| compound | symmetry | case | theory | result |
|---|---|---|---|---|
| Li₂AgTaTe₄ | I222 | - | r2SCAN+rVV10 | calculated lowest direct bandgap 1.83 eV |
| K₂SrCdBi₂ | Pmc2₁ | - | HSE | calculated lowest direct bandgap 0.22 eV |
| Ni₂InOF₅ | I4₁md | - | r2SCAN+U | calculated lowest direct bandgap 2.43 eV |
| PtGa₂I₈ | C2/m | - | HSE | calculated lowest direct bandgap 2.62 eV |
| YSc3S6 | C2/m | - | r²SCAN | calculated lowest direct bandgap 2.10 eV |
| MnMo₂O₇ | R3̄ | - | r2SCAN+U | calculated lowest direct bandgap 2.47 eV |
| HgVO₃ | P1̄ | - | r2SCAN+rVV10 | calculated lowest direct bandgap 2.31 eV |
| CaBiBr₂ | P3̄m1 | - | HSE | calculated lowest direct bandgap 1.10 eV |
| K₂Mo₃O₁₀ | C2/c | - | r²SCAN | calculated lowest direct bandgap 3.74 eV |
| Eu₂CoSi₂O₇ | P4̄2₁m | - | r2SCANh | calculated lowest direct bandgap 1.37 eV; D_calc 5.35 g/cm³ |
| NaAlGeSe₄ | I4̄ | - | HSE | calculated lowest direct bandgap 3.00 eV |
| Cs₃As₁₁ | P1 | without spin polarization | r2SCAN+rVV10 | calculated lowest direct bandgap 1.63 eV |
| AuInSe₂ | Pccm | - | HSE | calculated lowest direct bandgap 2.51 eV |
| K₂TlRhF₆ | R3 | - | GGA-PBEsol | calculated lowest direct bandgap 2.04 eV |
| NaLuO₂ | R3̄m | - | r²SCAN | calculated lowest direct bandgap 4.46 eV |
| LiTaO₂ | P6₃/mmc | - | r2SCANh | calculated lowest direct bandgap 2.69 eV; calculated SOC-corrected band gap 2.46 eV; D_calc 9.69 g/cm³; E_hull (compound itself excluded from the hull) -34 meV per atom |